Computed values

Al (100) (Fm-3m, No. 225), bulk cleaved between atomic layers separated by 1.99 Å, 16.0 Å slab, 1×1 in-plane cell, outermost Al after relaxation | r2SCAN | outward displacement from the bulk site 0.01 Å | lateral displacement from the bulk site 0.00 Å | Bader charge 0.02 e | shortest Al-Al distance 2.823 Å
NiAl (Pm-3m, No. 221), step (edge ∥ [011]) on the (100) surface (Al termination), unreconstructed, one layer high, from the vicinal (2 -1 1) surface with terraces 4.0 Å wide, third lowest-energy edge termination in PBEsol at midway chemical potentials, whose least coordinated atom is Al with 4 neighbours, with 1 more Al atom per period than the crystal and its terraces would have, for the Al atom with 13 neighbours within 2.98 Å | PBEsol | outward displacement from the bulk site (normal to the vicinal surface) 0.05 Å | mean change in its bond lengths from the bulk 0.1 %
CoSi2, A step (close-packed, with a square microfacet) on the (111) surface, fluorite structure, unreconstructed, terrace ending in a whole Si-Co-Si layer, one layer high, from the vicinal (335) surface with terraces 11.9 Å wide, third lowest-energy edge termination in PBEsol at midway chemical potentials, whose least coordinated atom is Co with 4 neighbours, with 1 fewer Si atom per period than the crystal and its terraces would have, mean over the Co atoms with 7 neighbours within 2.76 Å | PBEsol | outward displacement from the bulk site (normal to the vicinal surface) 0.02 Å | mean change in its bond lengths from the bulk -0.5 % | centre of its occupied d states (relative to the Fermi level) -2.17 eV
Cu (Fm-3m), kink in the step along [1-10] on the (110) surface, unreconstructed, from the vicinal (15 17 -3) surface with kinks 7.6 Å apart and terraces 9.5 Å wide, mean over the Cu atoms with 7 neighbours within 3.03 Å | PBEsol | outward displacement from the bulk site (normal to the vicinal surface) -0.11 Å | mean change in its bond lengths from the bulk -1.9 % | centre of its occupied d states (relative to the Fermi level) -2.41 eV
RuAl (Pm-3m, No. 221), step running along the [1-10] direction on the (110) facet, unreconstructed single-layer step, vicinal (2 2 -1) surface, terrace width 6.0 Å, second most stable edge termination in PBEsol at mid-range chemical potentials, lowest-coordinated atom Ru (CN 7), deficit of 0.5 Al atoms per period relative to bulk and terraces, for the Al atom with CN 9 (cutoff 3.09 Å) | PBEsol | outward displacement from the bulk site (normal to the vicinal surface) 0.00 Å | mean change in its bond lengths from the bulk -0.8 %
WSi2, step along [1-10] on the (110) surface, C11b structure, unreconstructed, one layer high, from the vicinal (1 1 -1) surface with terraces 7.8 Å wide, lowest-energy edge termination in PBEsol at midway chemical potentials, whose least coordinated atom is Si with 5 neighbours, with 1 more Si atom per period than the crystal and its terraces would have, for the W atom with 8 neighbours within 3.13 Å | PBEsol | outward displacement from the bulk site (normal to the vicinal surface) -0.14 Å | mean change in its bond lengths from the bulk -1.7 % | centre of its occupied d states (relative to the Fermi level) -2.57 eV
Mo (Im-3m, No. 229), step running along the [1-11] direction on the (110) facet, unreconstructed monolayer-high step modeled by a (6 5 -1) vicinal slab with 14.1 Å terraces, at the Mo site having 8 neighbors within a radius of 3.25 Å | PBEsol | outward displacement from the bulk site (normal to the vicinal surface) -0.19 Å | mean change in its bond lengths from the bulk -2.9 % | centre of its occupied d states (relative to the Fermi level) -2.22 eV
NiSi2, open step along [11-2] on the (111) surface, fluorite structure, unreconstructed, terrace ending in a whole Si-Ni-Si layer, one layer high, from the vicinal (021) surface with terraces 3.8 Å wide, lowest-energy edge termination in PBEsol at midway chemical potentials, whose least coordinated atom is Si with 6 neighbours, with 1 more Si atom per period than the crystal and its terraces would have, for the Ni atom with 6 neighbours within 2.80 Å | PBEsol | outward displacement from the bulk site (normal to the vicinal surface) -0.08 Å | mean change in its bond lengths from the bulk 0.0 % | centre of its occupied d states (relative to the Fermi level) -2.72 eV
Al3Sc, A step (close-packed, with a square microfacet) on the (111) surface, L12 structure, unreconstructed, one layer high, from the vicinal (112) surface with terraces 6.7 Å wide, lowest-energy edge termination in PBEsol at midway chemical potentials, whose least coordinated atom is Sc with 7 neighbours, with 0.33 more Sc atoms per period than the crystal and its terraces would have, for the Sc atom with 10 neighbours within 3.46 Å | PBEsol | outward displacement from the bulk site (normal to the vicinal surface) 0.05 Å | mean change in its bond lengths from the bulk 0.5 % | centre of its occupied d states (relative to the Fermi level) -1.45 eV
MoSi2, step along [1-11] on the (110) surface, C11b structure, unreconstructed, one layer high, from the vicinal (4 3 -1) surface with terraces 13.7 Å wide, second lowest-energy edge termination in PBEsol at midway chemical potentials, whose least coordinated atom is Si with 5 neighbours, with 1 more Si atom per period than the crystal and its terraces would have, for the Si atom with 5 neighbours within 3.13 Å | PBEsol | outward displacement from the bulk site (normal to the vicinal surface) 0.12 Å | mean change in its bond lengths from the bulk 0.6 %